Calculations on Ga2Te5 [Cmc21, orthorhombic] with rVV10 (remark: doubtful) yield a hole conductivity effective mass (directional harmonic mean) of 0.484 mₑ. With LDA+U, we obtain for vanadium on the Mg site in CaTi2O4-type Al2MgO4 (1-in-10 replacement) a total spin magnetic moment of the cell of 3.001 μB and a largest local magnetic moment (spin contribution) of 2.675 μB.